crystal	system	method	remark	result
(2×1) Ge(100) with one iodine atom chemisorbed on each atom of the surface dimers	etch step (*Ge)2(*GeI)GeI + HCl(g) → (*Ge)2GeICl + *GeHI (HCl breaking the Ge-Ge dimer bond), 1.28 nm² cell	transition-state theory on RPBE//r²SCAN+rVV10	r2SCAN+rVV10 missed its lab check on barriers	log10 of the rate of crossing the barrier in s⁻¹ (from the gas at 1 Torr, per free site, 25 °C) -43.7; log10 of the rate of crossing the barrier in s⁻¹ (from the gas at 1 Torr, per free site, 250 °C) -23.8; log10 of the rate of crossing the barrier in s⁻¹ (from the gas at 1 Torr, per free site, 600 °C) -13.1
Si(111), with one H on each top Si atom	etch step (*Si)3Si(OCH3) + H2O(g) → (*Si)2Si(OCH3)(OH) + *SiH (H2O breaking the Si-Si back bond), 1.15 nm² cell	transition-state theory on HSE06-D3(BJ)//r²SCAN+rVV10	r2SCAN+rVV10 missed its lab check on barriers	log10 of the rate of crossing the barrier in s⁻¹ (from the gas at 1 Torr, per free site, 25 °C) -26.0; log10 of the rate of crossing the barrier in s⁻¹ (from the gas at 1 Torr, per free site, 250 °C) -13.8; log10 of the rate of crossing the barrier in s⁻¹ (from the gas at 1 Torr, per free site, 600 °C) -7.2; log10 of the rate constant of crossing the barrier in s⁻¹ (from the adsorbed state, 25 °C) -20.8; log10 of the rate constant of crossing the barrier in s⁻¹ (from the adsorbed state, 250 °C) -7.1
H-covered Si(001)-2×1, with one P atom just under the site	reaction GeH4(g) + H* → GeH3* + H2(g) (exchange with a surface group; the molecule's Ge atom gives one of its own H atoms to the leaving group, and takes the surface's) at a surface Si atom, 2.36 nm² cell	transition-state theory on RPBE//r²SCAN+rVV10	not checked against measurements	log10 of the rate of crossing the barrier in s⁻¹ (from the gas at 1 Torr, per free site, 400 °C) -11.3; log10 of the rate of crossing the barrier in s⁻¹ (from the gas at 1 Torr, per free site, 600 °C) -7.5; log10 of the rate of crossing the barrier in s⁻¹ (from the gas at 1 Torr, per free site, 800 °C) -5.0; log10 of the rate of crossing the barrier in s⁻¹ (from the gas at 1 Torr, per free site, 1000 °C) -3.3
(2×1)-reconstructed diamond(100), dimer atoms each terminated by one H	etch step (*C)2(*CH)CH + HF(g) → (*C)2(*CH)CF + H2(g) (HF replacing H), 1.01 nm² cell	transition-state theory on HSE06-D3(BJ)//r²SCAN+rVV10	r2SCAN+rVV10 missed its lab check on barriers	log10 of the rate of crossing the barrier in s⁻¹ (from the gas at 1 Torr, per free site, 25 °C) -62.2; log10 of the rate of crossing the barrier in s⁻¹ (from the gas at 1 Torr, per free site, 250 °C) -33.8; log10 of the rate of crossing the barrier in s⁻¹ (from the gas at 1 Torr, per free site, 600 °C) -18.5; log10 of the rate constant of crossing the barrier in s⁻¹ (from the adsorbed state, 25 °C) -55.9
α-cristobalite SiO2(101) with 4.9 single silanols per nm²	reaction O-Sn(iPr)(NMe2)2* + H2O → O-Sn(iPr)(NMe2)(OH)* + HNMe2 (co-reactant's ligand exchange; following O-H* + Sn(iPr)(NMe2)3 → O-Sn(iPr)(NMe2)2* + HNMe2; the grafted Sn is bonded to one O of the surface), 1.63 nm² cell	transition-state theory on HSE06-D3(BJ)//r²SCAN+rVV10	r2SCAN+rVV10 missed its lab check on barriers; the products lie above the transition state	log10 of the rate of crossing the barrier in s⁻¹ (from the gas at 1 Torr, per free site, 400 °C) 4.7; log10 of the rate constant of crossing the barrier in s⁻¹ (from the adsorbed state, 100 °C) 10.1; log10 of the rate constant of crossing the barrier in s⁻¹ (from the adsorbed state, 200 °C) 10.5; log10 of the rate constant of crossing the barrier in s⁻¹ (from the adsorbed state, 300 °C) 10.8; log10 of the rate constant of crossing the barrier in s⁻¹ (from the adsorbed state, 400 °C) 11.0
clean In0.5Ga0.5As(110) surface	etch step *AsH + HBr(g) → Br (on 1 In) + *AsH-H (HBr splitting its H-Br bond; once the site has reacted with 1 HBr), 1.46 nm² cell	transition-state theory on RPBE//r²SCAN+rVV10	not checked against measurements; a barrierless path may exist; a lower path may exist; the alloy is an ordered stand-in	log10 of the rate of crossing the barrier in s⁻¹ (from the gas at 1 Torr, per free site, 250 °C) -2.7; log10 of the rate of crossing the barrier in s⁻¹ (from the gas at 1 Torr, per free site, 600 °C) -0.2; log10 of the rate constant of crossing the barrier in s⁻¹ (from the adsorbed state, 25 °C) 0.8
hydroxylated β-Ga2O3(010) with 5.8 terminal and 5.8 bridging OH/nm²	reaction O-Sn(OMe)3* + H2O → O-Sn(OH)(OMe)2* + MeOH (co-reactant's ligand exchange; following O-H* + Sn(OMe)4 → O-Sn(OMe)3* + MeOH; the grafted Sn is bonded to two O and one OH of the surface), 1.37 nm² cell	transition-state theory on r²SCAN+rVV10	this method missed its lab check on barriers	log10 of the rate of crossing the barrier in s⁻¹ (from the gas at 1 Torr, per free site, 100 °C) -3.0; log10 of the rate of crossing the barrier in s⁻¹ (from the gas at 1 Torr, per free site, 200 °C) -2.0; log10 of the rate of crossing the barrier in s⁻¹ (from the gas at 1 Torr, per free site, 300 °C) -1.4; log10 of the rate of crossing the barrier in s⁻¹ (from the gas at 1 Torr, per free site, 400 °C) -1.0; log10 of the rate constant of crossing the barrier in s⁻¹ (from the adsorbed state, 100 °C) -1.0; log10 of the rate constant of crossing the barrier in s⁻¹ (from the adsorbed state, 200 °C) 1.7
bare Si0.5Ge0.5(100), with buckled dimers (p(2×2))	etch step CH3Cl(g) → CH3 (on 1 Ge) + Cl (on 1 Si) (CH3Cl breaking its C-Cl bond), 1.22 nm² cell	transition-state theory on rev-vdW-DF2//r²SCAN+rVV10	not checked against measurements; one random arrangement of the alloy	log10 of the rate of crossing the barrier in s⁻¹ (from the gas at 1 Torr, per free site, 600 °C) 4.4; log10 of the rate constant of crossing the barrier in s⁻¹ (from the adsorbed state, 25 °C) 9.7; log10 of the rate constant of crossing the barrier in s⁻¹ (from the adsorbed state, 250 °C) 10.9; log10 of the rate constant of crossing the barrier in s⁻¹ (from the adsorbed state, 600 °C) 11.6
amorphous Si2N2O surface with 1.7 NH2/nm², 3.4 OH/nm² and 3.4 NH/nm²	etch step (*N)(*O)2Si(NH2) + HF(g) → (*N)(*O)2SiF + NH3(g) (HF replacing NH2), at the Si that starts bonded to O at 1.63, O at 1.64, N at 1.71 and N at 1.72 Å, whose 1.71 Å bond breaks, 1.18 nm² cell	transition-state theory on r²SCAN+rVV10	this method missed its lab check on barriers; its edge-sharing tetrahedra may be unusually reactive; one patch of a glass that a learned potential made; one site of one small amorphous model; the surface is metastable, as it has a lower form	log10 of the rate of crossing the barrier in s⁻¹ (from the gas at 1 Torr, per free site, 600 °C) 4.0; log10 of the rate constant of crossing the barrier in s⁻¹ (from the adsorbed state, 25 °C) 2.0; log10 of the rate constant of crossing the barrier in s⁻¹ (from the adsorbed state, 250 °C) 6.7; log10 of the rate constant of crossing the barrier in s⁻¹ (from the adsorbed state, 600 °C) 9.3
beta-ZrF4 (100)	ligand transfer F* + TiCl4 → Cl* + TiFCl3, which hands Cl to a top Zr atom (originally bonded to 6 F; already with 1 Cl in place of as many F), 1.54 nm² cell	transition-state theory on RPBE//r²SCAN+rVV10	r2SCAN+rVV10 missed its lab check on barriers; a higher saddle may lie on the way; a lower path may exist	log10 of the rate of crossing the barrier in s⁻¹ (from the gas at 1 Torr, per free site, 150 °C) -23.3; log10 of the rate of crossing the barrier in s⁻¹ (from the gas at 1 Torr, per free site, 250 °C) -18.7; log10 of the rate of crossing the barrier in s⁻¹ (from the gas at 1 Torr, per free site, 350 °C) -15.6
β-Si3N4(0001) with 6.0 NH2 and 6.0 NH per nm²	reaction N-Si(SiCl3)Cl2* + N2H4 → N-Si(SiCl3)Cl(NHNH2)* + HCl (co-reactant's ligand exchange; following N-H* + Si2Cl6 → N-Si(SiCl3)Cl2* + HCl; the grafted Si is bonded to one NH of the surface; SiCl3 = trichlorosilyl), 1.50 nm² cell	transition-state theory on HSE06-D3(BJ)//r²SCAN+rVV10	r2SCAN+rVV10 missed its lab check on barriers; a higher saddle may lie on the way; the products lie above the transition state	log10 of the rate of crossing the barrier in s⁻¹ (from the gas at 1 Torr, per free site, 100 °C) -1.8; log10 of the rate of crossing the barrier in s⁻¹ (from the gas at 1 Torr, per free site, 200 °C) -1.0; log10 of the rate of crossing the barrier in s⁻¹ (from the gas at 1 Torr, per free site, 300 °C) -0.5; log10 of the rate of crossing the barrier in s⁻¹ (from the gas at 1 Torr, per free site, 400 °C) -0.1; log10 of the rate constant of crossing the barrier in s⁻¹ (from the adsorbed state, 100 °C) 2.2; log10 of the rate constant of crossing the barrier in s⁻¹ (from the adsorbed state, 200 °C) 4.7
bare amorphous Al2O3	etch step CF3I(g) → CF3 (on 1 O) + I (on 1 Al), with the surface's O-Al and O-Al formed, and O-Al parted (CF3I breaking its C-I bond), 1.11 nm² cell	transition-state theory on RPBE//r²SCAN+rVV10	not checked against measurements; one patch of a glass that a learned potential made	log10 of the rate of crossing the barrier in s⁻¹ (from the gas at 1 Torr, per free site, 25 °C) -25.8; log10 of the rate of crossing the barrier in s⁻¹ (from the gas at 1 Torr, per free site, 250 °C) -14.1; log10 of the rate of crossing the barrier in s⁻¹ (from the gas at 1 Torr, per free site, 600 °C) -7.7
InF3 (01-12)	ligand transfer F* + HBr → Br* + HF, which hands Br to a top In atom (originally bonded to 6 F), 1.17 nm² cell	transition-state theory on HSE06-D3(BJ)//r²SCAN+rVV10	r2SCAN+rVV10 missed its lab check on barriers	log10 of the rate of crossing the barrier in s⁻¹ (from the gas at 1 Torr, per free site, 250 °C) 4.6; log10 of the rate of crossing the barrier in s⁻¹ (from the gas at 1 Torr, per free site, 350 °C) 4.3; log10 of the rate constant of crossing the barrier in s⁻¹ (from the adsorbed state, 150 °C) 11.3; log10 of the rate constant of crossing the barrier in s⁻¹ (from the adsorbed state, 250 °C) 11.5; log10 of the rate constant of crossing the barrier in s⁻¹ (from the adsorbed state, 350 °C) 11.7
clean (2×2)-reconstructed InAs(111)B surface	reaction Al(CH3)3(g) → Al(CH3)2* + CH3* (dissociative adsorption) at two atoms of one trimer (bare As and bare As), 1.92 nm² cell	transition-state theory on r²SCAN+rVV10	this method missed its lab check on barriers	log10 of the rate of crossing the barrier in s⁻¹ (from the gas at 1 Torr, per free site, 400 °C) -5.1; log10 of the rate of crossing the barrier in s⁻¹ (from the gas at 1 Torr, per free site, 550 °C) -4.1; log10 of the rate of crossing the barrier in s⁻¹ (from the gas at 1 Torr, per free site, 700 °C) -3.3; log10 of the rate constant of crossing the barrier in s⁻¹ (from the adsorbed state, 400 °C) 2.4; log10 of the rate constant of crossing the barrier in s⁻¹ (from the adsorbed state, 550 °C) 4.2; log10 of the rate constant of crossing the barrier in s⁻¹ (from the adsorbed state, 700 °C) 5.5
H-passivated GaN(0001), except at the reaction site	reaction NH3(g) + C2H5* → NH2* + C2H6(g) (exchange with a surface group; the molecule's H atom bonds to the surface group's C atom, and the rest of the molecule stays on the surface) at a surface Ga atom, H on three top atoms in four, a neighbouring Ga bears H, 1.05 nm² cell	transition-state theory on r²SCAN+rVV10	not checked against measurements; the barrier may be largely the molecule's release from another site	log10 of the rate of crossing the barrier in s⁻¹ (from the gas at 1 Torr, per free site, 700 °C) 4.2; log10 of the rate of crossing the barrier in s⁻¹ (from the gas at 1 Torr, per free site, 900 °C) 3.9; log10 of the rate of crossing the barrier in s⁻¹ (from the gas at 1 Torr, per free site, 1100 °C) 3.8; log10 of the rate constant of crossing the barrier in s⁻¹ (from the adsorbed state, 700 °C) 5.2; log10 of the rate constant of crossing the barrier in s⁻¹ (from the adsorbed state, 900 °C) 6.5; log10 of the rate constant of crossing the barrier in s⁻¹ (from the adsorbed state, 1100 °C) 7.4
Ge(001) surface with a 2×1 surface unit cell and Cl termination	reaction Si2H6(g) + Cl* → SiH3* + SiH3Cl(g) (exchange with a surface group; the two bonds swap partners) at a surface Sn atom next to Ge, 2.56 nm² cell	transition-state theory on RPBE//r²SCAN+rVV10	not checked against measurements	log10 of the rate of crossing the barrier in s⁻¹ (from the gas at 1 Torr, per free site, 300 °C) -22.8; log10 of the rate of crossing the barrier in s⁻¹ (from the gas at 1 Torr, per free site, 400 °C) -19.2; log10 of the rate of crossing the barrier in s⁻¹ (from the gas at 1 Torr, per free site, 500 °C) -16.4